{"compound": "CH3C surface species on an MoSi2(112) slab (tetragonal, Si-terminated)", "method": "RPBE//rev-vdW-DF2", "remark": "the same calculation in rev-vdW-DF2 missed its lab check", "formation energy relative to CH4(g) and H2(g) [eV]": 2.04}